Calculated properties

compound, symmetry, case, theory, remark, result
aqueous-phase Ta–O bond scission in the Ta₂O₅ cluster model TaO(OH)₂-OTaO(OH)₂ by HO₂⁻ without O–O cleavage in the anion, -, "3 further explicit waters, etchant at 1 mol/L, a path on which the metal first binds the new group", ωB97M-V/C-PCM//B3LYP-D4, "this method missed its lab check; includes the metal's uptake of water; the metal may hold too few waters; forms with a further bridge, which can be much lower, were left out", "Gibbs free energy of association of the separated reactants into the reactant complex at 25 °C -178.8 kJ/mol; Gibbs free energy of the first transition state (Ta-O bond formation) relative to the separated reactants at 25 °C -175.7 kJ/mol; relative Gibbs energy of intermediate 1 (bond intact, new group other than H2O on the metal center, 25 °C, separated reactants = 0) -193.3 kJ/mol; relative Gibbs energy ΔG of INT2 (bond uncleaved, incoming non-water group bound to the metal, 25 °C, separated reactants as zero) -220.3 kJ/mol; Gibbs free energy at 25 °C of the 3rd intermediate (bond uncleaved, newly coordinated non-aqua ligand on the metal) minus that of the isolated reactants -233.7 kJ/mol"
the reaction AlI3* → AlI2* + I* on Al-terminated θ-CuAl2(001) precovered with 2.2 acac per nm², -, "1.83 nm² cell, acac: acetylacetonate", harmonic transition-state theory on rev-vdW-DF2, "this method missed its lab check on clean surfaces' barriers; the layer has a lower arrangement that the search missed; the surface itself rearranges; the layer rearranges into a higher form than its reference, and a lower one may exist; may be too fast, as any rise to the separated fragments isn't counted", "log10(s_r) at 300 °C, with s_r the reactive sticking coefficient without blocking by the layer 0.0"
"aqueous conversion of [Ce(C2O4)2(OH)(H2O)2]²⁻ (distorted capped trigonal prismatic, doublet, ligand bound by 4 carboxyl O) to [Ce(C2O4)2(OH)]²⁻ (trigonal bipyramidal, doublet, ligand bound by 4 carboxyl O)", -, "balanced by liquid water; ligand, in any protonation state: oxalate", PBE0-D3(BJ)/SMD//B3LYP-D4 with no outer waters, not checked against measurements, "standard Gibbs energy change (ΔG°, 25 °C) -8.7 kJ/mol"
the reaction Ru(CH3)Cp(CO)2* → Ru(CH2)Cp(CO)2* + H* on Ru(0001) precovered with 7.5 NH per nm², -, 1.59 nm² cell, harmonic transition-state theory on r2SCAN+rVV10//rev-vdW-DF2, "the same calculation in rev-vdW-DF2 missed its lab check on clean surfaces' barriers; the layer has a lower arrangement that the search missed; may be too fast, as any rise to the separated fragments isn't counted", "decadic logarithm of the forward rate coefficient in s⁻¹ at 200 °C 2.9; decadic logarithm of the forward rate coefficient in s⁻¹ at 300 °C 4.6; decadic logarithm of the forward rate coefficient in s⁻¹ at 400 °C 5.8; log10(s_r) at 300 °C, with s_r the reactive sticking coefficient without blocking by the layer 0.0"
reconstructed F-terminated amorphous SiO₂, -, "one impact of a neutral 25 eV Kr atom, incident along the normal, on a line that passes 0.56 Å from F 1.4 Å below the top and 0.92 Å from Si 2.3 Å below the top, slab at 0 K, depths below the host's highest atom, negative above it", r2SCAN molecular dynamics, "one trajectory, not a mean; a learned potential made the glass", projectile nearest-neighbour distance after 78.2 fs 2.40 Å; projectile nearest-neighbour distance after 144.3 fs 2.40 Å; projectile nearest-neighbour distance after 257.7 fs 2.94 Å; projectile nearest-neighbour distance after 350.1 fs 3.43 Å; projectile nearest-neighbour distance after 410.1 fs 3.58 Å
formation of HfI₃ and SiCl₃I from HfI₄ and SiCl₃ via gas-phase abstraction, -, -, PW6B95-D3(BJ)//ωB97X-D3(BJ), "the same calculation in ωB97M-V missed its lab check on activation energies; the saddle lies below the separated products; part of the path wasn't followed, so the barrier may be higher; strong spin-orbit coupling is left out", "transition-state enthalpy at 298 K (relative to the separated reactants, doublet path) 12.3 kJ/mol"
gas-phase reaction Li(OAc) → Li + OAc, -, -, a collision-limit estimate on CCSD(T)//PBE0-D3(BJ), not checked against measurements; the program warned about an electronic state, log₁₀ of the upper-bound high-pressure-limit rate coefficient in s⁻¹ at 200 °C -39.6; log₁₀ of the upper-bound high-pressure-limit rate coefficient in s⁻¹ at 300 °C -29.8; log₁₀ of the upper-bound high-pressure-limit rate coefficient in s⁻¹ at 400 °C -22.9
clean GaN(101̄0) surface, -, "reaction PH3(g) → PH2* + H* (dissociative adsorption; PH2 goes to the Ga atom and H to the N atom) at two bonded surface atoms (bare Ga and bare N), 1.32 nm² cell", rev-vdW-DF2//r2SCAN+rVV10, not checked against measurements, "adsorption energy of the reactant before it reacts (negative values mean binding) -0.92 eV; overall reaction energy, from the separated reactants to the product -2.19 eV"
Ti2N, P42/mnm, "B trapped at a vacancy of Ti, B next to 1 N", r2SCAN meta-GGA, not checked against measurements, "E_b of interstitial B to the vacancy (no ZPE, E_b > 0 for attraction) 0.21 eV; vacancy trapping energy of interstitial boron with zero-point correction (positive when trapping is favorable) 0.23 eV"
clean InAs(110), -, "reaction N2H4 → NHNH2* + H* (dissociative adsorption), 1.57 nm² cell", transition-state theory on RPBE//r2SCAN+rVV10, r2SCAN+rVV10 missed its lab check on barriers, log10 of the rate constant in s⁻¹ from the adsorbed state at 400 °C -2.0
fluorine interstitial in the subsurface region of Pd(111), -, "the most weakly bound atom of an adsorbed layer of 5.0 F atoms/nm² (3 per cell), with the others left on the surface, most stable site 2.15 to 4.3 Å deep", rev-vdW-DF2, a host atom moved far off its site, "F vib. freq. (fixed host, min. of 3 modes) 143 cm-1; middle of three vibrational eigenfrequencies with only the F atom free to move 157 cm-1; ν_max(F) (highest of 3 modes, fixed host) 381 cm-1"
antiparallel PbBr₂ bilayer (CdI₂ structure type) for the AbC AcB-to-AbC BaC sliding transition, -, "sites lettered from the bottom, anions in capitals", optB86b-vdW, not checked against measurements; sensitive to the choice of valence shells, interlayer binding energy per unit area 13.99 meV/Å²; activation energy for interlayer sliding 21.10 meV per unit cell; interlayer sliding barrier per unit area 1.286 meV/Å²; interlayer shear strength 262 MPa